## Ta4W2Mo3 (space group P-3m1)
HSE06 results
density of states within about 0.4 eV of the Fermi level: 0.549 states/eV per atom

## SnPtGe (space group F-43m), neutral Ge vacancy, 24-atom cell, from the pure elements
AM05 results
remark: doubtful: it includes the strain energy of another functional's geometry
defect formation energy: 0.8 eV

## BaCa3Se4 (space group P4/mmm), neutral Ba vacancy, 32-atom cell, from the pure elements
PBEsol results
defect formation energy: 6.3 eV

## tetragonal BaCo2P4 (space group I4/mmm, No. 139)
LAK results
density of states within about 0.4 eV of the Fermi level: 0.571 states/eV per atom

## TiRhAs (space group Pnma), Sc substituting for Ti, 1 in 8
HISS results
density of states within about 0.4 eV of the Fermi level: 0.286 states/eV per atom

## ScNi4Au (space group F-43m)
HSE06 results
density of states within about 0.4 eV of the Fermi level: 0.496 states/eV per atom

## Ca2Pd2In3, (110) film, about 8 Å thick (on the ordered crystal's own axes), with Li for the outermost Ca
BEEF-vdW results
work function: 4.2 eV

## Gd2Te3 (space group Pnma), (100) surface, 11.9 Å film
HISS results
calculated band gap: 1.2 eV

## tetragonal Mg4ScSe5(100) surface (space group I4/mmm, No. 139), 3.8 Å thick layer
HSE06 results
density of states within about 0.2 eV of the Fermi level: 0.373 states/eV per atom

## rhombohedral BaIn2Mg2Sr2(11-20) surface (space group R-3m, No. 166), 7.8 Å thick layer
SG4 results
calculated band gap: 0.0 eV

## trigonal Co2PtTe6 (space group P-31m, No. 162)
PBEsol results
calculated band gap: 0.0 eV

## rhombohedral CrSiTe3 (space group R-3, No. 148), 2D form, 2 layers thick
r2SCAN+D3(BJ) results
net moment: 0.6 μB/atom

## triclinic InNi2Sn4Y4 (space group P-1, No. 2)
vdW-DF-cx results
density of states within about 0.4 eV of the Fermi level: 0.510 states/eV per atom

## rhombohedral Al6C3N2 (space group R-3m, No. 166), Fe-on-Al substitution (next to 3 C), 1 of 24 replaced
PBEsol+SOC results
remark: doubtful: the moment doesn't fit the electron count, so bands are partly filled on this k-mesh
net spin moment of the cell: 3.882 μB
largest spin moment on one atom: 2.797 μB
largest orbital moment on one atom, in size: 0.016 μB

## rhombohedral C4Hf2TiW (space group R3m, No. 160)
PET-OMat-S (machine-learned potential) results
lowest optical phonon at the zone centre (negative if imaginary): 77.98 cm⁻¹

## tetragonal CoFe2 (space group I4/mmm, No. 139), neutral vacancy on the Co sublattice, supercell of 27 atoms
r2SCAN+rVV10 results
density of states within about 0.4 eV of the Fermi level: 0.393 states/eV per atom
spin polarisation near the Fermi level: -33.94 %
net spin moment of the cell: 65.54 μB
largest spin moment on one atom: 3.039 μB